First-principles data

r²SCAN gives orthorhombic CuB3SeS3 (Immm, no. 71) a magnetic moment of 0.0 Bohr magnetons per atom.

harmonic phonons in HSE06 (as a correction to r2SCAN's) predicts that OsPtP4 (P21) (element: Pt) has a HSE06-calculated single-axis √⟨u²⟩ of Pt at T = 0 K of 0.0251 angstrom and a HSE06-calculated single-axis √⟨u²⟩ of Pt at T = 298 K of 0.048 angstrom.

r²SCAN predicts that the (110) face of tetragonal sodium barium oxide Na2BaO (I4/mmm, no. 139) has an E_surf of 0.3 J m-2.

r2SCAN with the gap of G0W0 from r2SCAN, with independent particles gives TaPtGa (F-43m) (gap: G0W0, wavelength: 365, period: 100, width: 30, height: 150) a 365 nm refractive index (RI) of the film of 2.84 and an imaginary part of the film's refractive index at 365 nm of 4.16.

r²SCAN gives tetragonal magnesium zinc nitride Mg2ZnN2 (I4/mmm, no. 139) a bulk modulus B of 92 GPa.

r2SCAN+U, at 300 K with vibrations predicts that MgAl2TiO6 (R3) has a finite-temperature volume V at 300 K (r²SCAN+U, vibrations included) of 9.43 A^3/atom.

r²SCAN predicts that LaZn2Ga2 (I4/mmm) has a computed VBM–CBM gap of 0.0 eV.

r²SCAN gives the (010) face of orthorhombic ordered Ge0.75Si0.25O2 (Cmmm, no. 65) an ionization potential (IP) of 8.2 eV.